Relaxed structures from a DFT study of In on P's site near the interface of Al2O3 on In-terminated InP(001)

They can include metastable forms and reference structures, such as a clean host or a free molecule. Learned potentials proposed many of the starting structures, and made any amorphous part.

A periodic cell (Al116H4In113O196P95, charge -1, net moment 1 μB), relaxed in HSE06:
524
Lattice="11.8136 11.8136 0 -11.8136 11.8136 0 0.3338 0.4991 31.6408" pbc="T T T"
In -5.384 5.725 0.01
In -2.903 3.031 0.083
O -3.93 10.819 0.102
O 7.863 10.803 0.105
In -11.283 11.908 0.058
In 0.504 11.933 0.082
In 2.733 3.289 0.249
In -0.334 6.316 0.181
In -2.812 14.878 0.162
In 2.747 15.14 0.242
In -0.328 18.141 0.176
In -5.731 11.838 0.439
In 6.056 11.814 0.438
In -2.89 9.224 0.919
In 8.918 9.217 0.923
In -8.869 9.093 0.98
In 2.906 9.065 0.982
P 4.629 4.706 1.454
P -1.667 4.661 1.591
P 4.514 16.569 1.571
P -4.369 13.575 1.707
P 7.396 13.563 1.696
P -1.518 16.476 1.709
P 1.483 1.677 1.791
P -4.514 7.498 1.78
P 7.312 7.48 1.779
P 1.541 13.523 1.823
P 1.375 7.371 1.873
P -1.158 10.746 1.887
P 10.625 10.77 1.869
P 1.362 19.245 1.854
P 4.528 10.608 2.038
P -7.283 10.66 2.046
In -0.131 3.219 3.035
In 3.277 6.028 3.133
In -5.891 15.075 3.147
In 5.899 15.076 3.145
In -2.829 12.109 3.215
In 8.947 12.108 3.221
In 0.014 15.014 3.193
In 3.061 17.899 3.229
In -2.978 6.102 3.266
In 0.05 9.06 3.345
In -2.966 17.917 3.266
In 0.044 20.942 3.328
In -5.848 9.013 3.365
In 5.998 9.01 3.382
In 2.97 12.129 3.385
In -8.865 12.188 3.389
In 1.497 4.624 4.635
P -1.479 1.778 4.723
P -4.445 4.641 4.745
P -4.32 10.583 4.692
P 7.494 10.584 4.712
P 4.528 13.589 4.746
P 1.542 16.446 4.697
P -1.451 19.41 4.73
P -7.395 7.603 4.79
P -1.489 7.589 4.759
P 4.459 7.612 4.786
P -10.265 10.584 4.802
P 1.545 10.553 4.802
P -7.258 13.596 4.756
P -1.439 13.593 4.759
P -4.426 16.46 4.751
In 0.034 0.309 6.179
In -2.932 3.207 6.228
In -5.874 6.137 6.232
In 5.964 6.154 6.237
In -2.909 9.104 6.209
In 8.937 9.116 6.216
In -5.812 12.048 6.172
In 5.986 12.045 6.189
In 0.029 12.061 6.203
In -2.928 15.023 6.237
In 3.002 15.007 6.22
In 0.071 17.951 6.175
In 3.145 3.235 6.336
In -0.003 6.136 6.307
In -8.812 9.122 6.275
In 2.99 9.081 6.278
P 1.543 1.734 7.7
P -4.403 7.641 7.696
P 7.45 7.649 7.696
P -7.31 10.609 7.699
P -1.435 10.581 7.696
P 4.497 10.587 7.696
P 10.404 10.609 7.681
P -4.377 13.522 7.714
P 1.523 13.527 7.69
P 7.422 13.524 7.71
P -1.417 16.498 7.686
P 4.462 16.483 7.711
P 1.512 19.434 7.702
P -1.511 4.678 7.767
P 4.565 4.713 7.809
P 1.491 7.656 7.764
In 0.04 3.203 9.157
In -2.95 6.173 9.204
In 2.993 6.171 9.185
In -5.867 9.114 9.177
In 0.033 9.137 9.205
In 5.962 9.11 9.174
In -8.819 12.062 9.173
In -2.895 12.051 9.177
In 3.003 12.055 9.165
In 8.918 12.057 9.169
In -5.804 15.011 9.226
In 0.047 15.007 9.161
In 5.948 15.01 9.173
In -2.881 17.986 9.158
In 2.995 17.964 9.171
In 0.038 20.931 9.159
P 1.502 4.697 10.646
P 4.465 13.543 10.649
P 1.503 16.506 10.646
P 1.505 22.4 10.65
P -1.417 1.714 10.656
P -7.331 7.609 10.653
P -1.437 7.632 10.669
P 4.498 7.62 10.662
P -4.378 10.576 10.657
P 1.506 10.616 10.67
P 7.443 10.579 10.652
P -7.337 13.544 10.652
P -1.413 13.528 10.658
P -4.331 16.518 10.67
P 7.401 16.5 10.671
P -1.412 19.446 10.659
In -2.888 3.222 12.093
In 2.984 3.222 12.09
In 0.039 6.157 12.149
In 5.989 6.162 12.147
In -2.916 9.092 12.133
In 2.967 9.08 12.072
In 8.907 9.09 12.12
In -5.835 12.085 12.107
In 5.98 12.087 12.1
In -2.861 15.037 12.117
In 2.98 15.03 12.097
In 2.961 20.884 12.073
In 0.041 12.065 12.176
In 11.851 12.052 12.155
In 0.048 17.97 12.154
In 5.959 17.971 12.165
P -7.355 10.554 13.481
P 4.463 10.56 13.483
P 1.498 1.788 13.591
P -1.423 4.658 13.631
P 4.482 4.664 13.582
P 1.513 7.65 13.628
P -1.472 10.567 13.627
P 10.345 10.563 13.622
P -4.354 13.588 13.571
P 1.499 13.61 13.611
P 7.454 13.587 13.57
P -1.405 16.477 13.648
P 4.464 16.472 13.6
P 1.514 19.461 13.638
P -4.332 7.596 13.655
P 7.495 7.6 13.653
In -8.787 12.07 14.91
In 3.03 12.068 14.917
In 2.996 6.122 15.04
In -5.84 9.178 14.969
In 5.98 9.179 14.965
In -0.049 9.045 15.115
In -2.912 12.115 15.069
In 8.902 12.112 15.061
In -5.874 15 15.066
In 5.939 14.996 15.07
In 2.989 17.935 15.057
In -0.051 20.86 15.117
In 0.022 3.206 15.162
In -2.864 6.086 15.169
In 0.027 15.024 15.184
In -2.86 17.903 15.173
P 4.6 7.591 16.434
P 1.402 10.753 16.38
P -7.174 13.292 16.449
P 4.598 19.404 16.441
P 1.402 22.569 16.378
P -4.551 10.775 16.47
P 7.265 10.777 16.468
P 4.64 13.291 16.455
P 1.558 4.702 16.59
P -1.424 13.477 16.649
P 10.391 13.476 16.64
P -4.391 16.4 16.634
P 7.421 16.399 16.634
P 1.558 16.518 16.61
P -1.323 7.46 16.733
P -1.323 19.277 16.737
In 2.952 9.114 17.439
In 2.951 20.931 17.438
In -3.015 9.116 17.529
In 8.798 9.119 17.528
In -8.779 14.747 17.653
In 3.036 14.746 17.658
In -5.508 6.435 17.962
In 6.305 6.436 17.96
In 0.299 0.454 18.165
In 0.299 12.264 18.17
In -2.999 14.798 18.16
In 8.816 14.795 18.156
O 1.483 7.946 18.362
O 1.481 19.764 18.361
In 0.468 6.162 18.458
In -5.781 12.159 18.457
In 6.033 12.158 18.459
In 0.462 17.982 18.465
O -4.532 8.106 18.593
O 7.281 8.108 18.591
O 1.489 2.033 18.775
O 1.49 13.844 18.777
O -4.062 13.213 19.146
O 7.752 13.213 19.145
O -7.406 15.118 19.16
O 4.412 15.117 19.162
H -2.238 4.039 19.291
O -9.131 10.128 19.303
O 2.684 10.122 19.305
O 8.614 10.221 19.35
H -2.243 15.859 19.294
O -3.199 10.22 19.351
O 3.335 5.968 19.678
Al 1.307 8.991 19.748
O 3.335 17.779 19.677
Al 1.307 20.81 19.745
O -6.187 10.246 19.812
O 5.627 10.246 19.811
O -7.507 12.48 19.755
O 4.306 12.479 19.757
O 0.659 4.586 19.906
Al -4.688 9.285 19.916
Al 7.125 9.285 19.915
O 0.658 16.398 19.908
Al 4.557 4.806 20.005
O -0.393 9.34 20.008
Al 4.558 16.619 20.007
O -5.785 17.628 19.956
O 6.03 17.626 19.957
O -0.394 21.155 20.008
O -0.314 11.786 20.082
O 11.501 11.788 20.078
Al 1.089 2.911 20.238
Al 1.088 14.724 20.238
Al -1.732 10.641 20.325
Al 10.081 10.643 20.323
Al -7.847 10.832 20.322
Al 3.966 10.829 20.323
O -0.122 6.929 20.618
O -0.125 18.741 20.617
Al -7.467 14.03 20.746
Al 4.348 14.03 20.747
O -0.435 2.456 21.008
Al -3.887 13.221 20.958
Al 7.929 13.222 20.957
O -0.437 14.268 21.004
O 2.237 8.308 21.101
O -5.598 13.98 21.124
O 6.217 13.98 21.125
Al 3.038 18.595 21.149
O 2.236 20.122 21.096
O 2.56 2.916 21.228
Al 3.039 6.781 21.152
O 2.56 14.728 21.227
O -2.323 12.247 21.333
O 9.492 12.249 21.33
Al 0.391 5.48 21.394
O -4.692 8.214 21.377
O 7.121 8.215 21.375
Al 0.39 17.293 21.393
Al -5.656 6.697 21.531
Al 6.157 6.697 21.53
Al -0.873 8.323 21.497
Al -0.875 20.138 21.495
O -2.278 9.52 21.594
O -7.102 15.81 21.589
O 4.712 15.809 21.591
O -2.278 21.336 21.593
O -3.317 14.857 21.696
O 8.498 14.859 21.698
Al -0.478 12.598 21.794
Al 11.338 12.598 21.791
O -8.663 10.632 21.98
O 3.152 10.629 21.983
Al -1.592 3.24 22.137
O 2.057 5.625 22.134
O 4.497 6.882 22.135
O -4.547 11.946 22.138
O 7.269 11.948 22.138
Al -1.593 15.051 22.132
Al -5.158 15.47 22.125
Al 6.657 15.47 22.127
O 2.055 17.44 22.134
O 4.496 18.694 22.132
O -7.575 12.962 22.34
O 4.241 12.962 22.34
O -0.94 4.873 22.402
O -0.941 16.685 22.401
O -10.609 12.702 22.545
O 1.205 12.698 22.543
O -4.94 17.236 22.544
O 6.874 17.236 22.546
Al 3.018 4.057 22.592
O -1.983 7.37 22.63
Al 2.128 9.237 22.625
Al 3.016 15.87 22.589
O -1.987 19.184 22.623
Al 2.128 21.052 22.618
Al -3.376 8.548 22.671
O 0.31 9.032 22.681
Al -3.378 20.364 22.669
O 0.31 20.846 22.679
Al -5.901 12.867 22.81
Al 5.916 12.867 22.811
Al -2.899 11.504 23.005
Al 8.917 11.505 23.004
Al -8.997 12.114 22.995
Al 2.818 12.114 22.991
O -1.002 11.44 23.195
O 10.813 11.441 23.189
O -0.883 14.089 23.442
O -0.884 2.284 23.451
O -5.359 14.468 23.569
O 6.456 14.468 23.571
Al -1.625 17.824 23.648
Al -1.621 6.008 23.655
O 1.567 3.703 23.767
O 2.851 8.081 23.781
O -3.308 9.964 23.844
O 8.503 9.965 23.843
O 1.564 15.514 23.76
O 2.854 19.899 23.773
O 4.101 4.728 23.873
O 4.097 16.54 23.872
Al 0.984 2.018 23.954
Al 3.779 6.541 23.977
O -4.241 7.692 24.017
O 7.569 7.692 24.014
Al -0.079 10.201 23.973
Al 0.987 13.828 23.952
Al 3.775 18.355 23.975
Al -0.077 22.018 23.969
Al -4.652 6.008 24.246
O 1.752 10.308 24.228
O -3.037 12.907 24.154
O 8.781 12.906 24.156
Al -4.649 17.82 24.244
O 1.753 22.128 24.221
O -2.944 5.185 24.446
O -2.943 16.997 24.441
O -9.069 13.018 24.543
O 2.742 13.016 24.539
O -0.144 6.336 24.599
O -5.713 12.23 24.582
O 6.104 12.229 24.583
O -0.151 18.154 24.591
Al -4.539 13.532 24.794
Al 7.279 13.531 24.795
O 5.278 18.652 24.845
Al 1.137 5.084 24.871
O 5.277 6.835 24.854
Al 1.127 16.9 24.856
Al -1.581 13.446 25.105
Al 10.23 13.452 25.114
Al 2.362 8.949 25.244
Al 2.364 20.766 25.235
Al -3.674 8.946 25.281
Al 8.135 8.947 25.279
O 0.203 1.415 25.413
O 2.571 5.935 25.385
O -0.851 9.553 25.411
O 0.203 13.225 25.41
Al -6.828 16.344 25.388
Al 4.983 16.335 25.383
O -5.09 16.559 25.409
O 6.719 16.559 25.409
O 2.557 17.756 25.368
O -0.854 21.371 25.405
O -5.485 9.562 25.579
O 6.324 9.562 25.579
O -2.404 19.394 25.745
O -2.402 7.578 25.751
Al -3.358 4.126 25.899
Al -0.488 7.75 25.875
Al -3.355 15.936 25.893
Al -0.49 19.568 25.868
O -1.654 3.322 25.984
Al -6.437 8.159 26.041
Al 5.375 8.158 26.049
O -1.654 15.129 25.972
Al -5.769 11.236 26.06
Al 6.045 11.236 26.061
Al -8.163 13.194 26.064
Al 3.645 13.187 26.06
O -7.246 14.76 26.129
O 4.56 14.754 26.125
O -4.035 14.301 26.232
O 7.781 14.303 26.232
O 3.695 20.549 26.344
O 1.209 8.298 26.376
O 3.694 8.736 26.354
O 0.992 16.087 26.44
O 1.208 20.117 26.364
O 1.004 4.27 26.453
O -2.121 12.272 26.491
O 9.686 12.277 26.5
O -7.279 11.806 26.742
O 4.533 11.805 26.74
O -3.254 9.717 26.881
O 8.557 9.718 26.878
Al -1.576 10.511 26.884
Al 10.234 10.515 26.877
Al 0.717 0.97 26.997
O 4.472 5.31 27.006
Al 0.709 12.781 26.997
O 4.446 17.123 26.986
Al 2.587 5.076 27.146
Al 2.571 16.89 27.129
Al -0.436 3.586 27.247
O -0.752 6.528 27.205
Al -2.516 6.64 27.236
O -5.288 7.446 27.236
O 6.54 7.448 27.23
O 0.215 11.167 27.242
Al -0.443 15.401 27.241
O -0.751 18.351 27.201
Al -2.515 18.458 27.231
O 0.218 22.982 27.231
O -9.457 13.241 27.306
O 2.351 13.233 27.303
O -3.217 5.052 27.433
O -4.911 12.082 27.406
O 6.898 12.086 27.408
O -3.195 16.862 27.426
Al -3.42 13.095 27.587
Al 8.382 13.107 27.601
Al 2.569 8.074 27.744
Al 2.567 19.887 27.728
Al -7.027 15.446 27.891
Al 4.758 15.445 27.881
O -0.314 1.986 28.037
O -0.308 13.806 28.041
O 1.897 6.416 28.109
O 1.894 18.231 28.095
Al -4.179 8.861 28.24
Al 7.634 8.86 28.24
Al 5.512 18.133 28.249
Al 5.539 6.318 28.255
O 3.023 15.594 28.35
O 3.05 3.785 28.361
O -1.027 9.428 28.416
O -1.024 21.237 28.406
O 4.134 7.532 28.525
Al -6.453 12.16 28.537
Al 5.356 12.164 28.535
O 4.124 19.35 28.52
Al 0.244 6.129 28.569
O -5.75 9.676 28.608
O 6.064 9.675 28.611
O -6.955 13.877 28.622
O 4.844 13.881 28.623
O -5.669 16.43 28.632
O 6.097 16.437 28.615
Al 0.245 17.946 28.562
O -2.997 7.477 28.651
O -3.26 14.488 28.731
O -2.993 19.29 28.651
O -0.164 4.424 28.822
O 1.975 9.519 28.844
Al 0.383 10.366 28.777
O 8.483 14.501 28.753
O -0.159 16.241 28.817
O 1.984 21.328 28.823
Al 0.392 22.168 28.758
Al -8.776 13.735 28.94
Al 3.029 13.723 28.935
Al -3.937 16.06 28.895
Al 7.817 16.077 28.892
O -2.622 12.13 29.041
O 9.187 12.149 29.053
O -8.147 11.935 29.332
O 3.664 11.935 29.327
Al -1.174 13.042 29.42
Al 10.66 13.02 29.421
Al -6.662 8.542 29.549
Al 5.152 8.544 29.555
Al -1.826 8.404 29.671
O -3.364 9.546 29.739
O 8.46 9.553 29.73
Al -1.826 20.221 29.666
O -0.36 7.112 29.816
O -0.349 18.931 29.814
O -5.735 7.077 29.924
O 6.11 7.09 29.909
Al -8.803 10.481 29.945
O -0.043 11.713 29.902
O -0.034 23.503 29.893
Al 3.005 10.492 29.959
Al -3.79 11.207 29.989
Al 8.02 11.21 29.99
O -5.386 12.025 30.025
O 6.419 12.023 30.022
O 1.691 2.135 30.112
O 1.712 13.952 30.138
Al 0.537 3.484 30.187
Al 0.557 15.302 30.175
O -3.78 4.834 30.593
O -3.654 16.639 30.587
O -0.949 2.485 30.707
O -7.656 9.357 30.697
O 4.146 9.355 30.701
O -0.924 14.307 30.722
H -7.605 14.787 30.848
H 4.248 14.869 30.847
O 1.267 4.718 31.205
O 1.27 16.543 31.2
O -1.459 8.465 31.417
O -9.725 10.782 31.396
O 2.102 10.834 31.416
O -1.471 20.258 31.419
In -4.982 18.014 31.603
